Simulation summary

r²SCAN+rVV10 predicts that (001)-oriented polar orthorhombic Hf0.5Zr0.5O2 (space group Pca2_1) between short-circuited (110)-oriented niobium electrodes (8 cation planes thick, ordered alloy, bcc Nb strained to fit the film, abrupt single-domain model, polarization counted from cubic fluorite, polarized from bottom to top, with one O moved from the film's outermost layer into the electrode at the bottom interface, one per 79 Å², neutral cell, planes counted from the interface that the polarization points away from) (remark: not checked against measurements) has a mean Bader charge per cation in cation plane 7 of 2.66 e and a mean Bader charge per cation in cation plane 8 of 2.15 e.